clean α-Al2O3(0001), C atom (bonded to 3 H and C; one of 2 alike) of intact adsorbed iPrOH, adsorbate coverage of 0.73 per nm²
functional: HSE06 ΔSCF on r²SCAN+rVV10 geometries
remark: not checked against measurements
C 1s chemical shift with respect to C bonded to 3 H and C in isopropyl alcohol vapor, averaged over 2 atoms: -0.22 eV

OH-terminated α-cristobalite SiO2(101) bearing 4.9 single Si–OH groups per square nanometer, C atom (in C7H17HfN2O2; bonded to 2 H, N and C; one of 2 alike) of the adsorbed product of the step O-Hf(NEtMe)3* + HCOOH → O-Hf(NEtMe)2(O2CH)* + HNEtMe (earlier: Hf(NEtMe)4 binds at O-H and loses NEtMe as HNEtMe), adsorbate coverage of 0.61 per nm²
functional: HSE06 ΔSCF on r²SCAN+rVV10 geometries
remark: not checked against measurements; the product may have lower forms
C 1s binding energy shift relative to C bonded to 2 H, N and C in gas-phase Hf(NEtMe)4: 0.02 eV

HfO2(001) (monoclinic, clean surface), C atom (bonded to 3 H and Ga, and to Hf of the surface) of intact adsorbed GaMe3, adsorbate coverage of 0.95 per nm²
functional: HSE06 ΔSCF on r²SCAN+rVV10 geometries
remark: not checked against measurements; the surface is metastable, as it has a lower form
C 1s BE shift relative to C coordinated to 3 H and one Ga in trimethylgallium (TMG) vapor: -0.57 eV

β-Si3N4(0001) with 6.0 F and 6.0 NH per nm², C atom (in C6H18N3Zr; bonded to 3 H and N; one of 6 alike) of reacted Zr(NMe2)4 (split into C6H18FN3Zr (with F from the slab, with no bond to the surface) and C2H6N (on Si)), adsorbate coverage of 0.67 per nm²
functional: PBEsol ΔSCF on r²SCAN+rVV10 geometries
remark: not checked against measurements; other products may be lower
ΔEB C 1s relative to Zr(NMe2)4 in the gas phase, C with 3 H and N neighbours, averaged over 8 atoms: 0.04 eV